{"formula": "CrPrCaO4", "sg": "Cmc2_1", "xc": "r2SCAN+U", "frequency of the softest optical mode at the Brillouin-zone center [cm-1]": 60}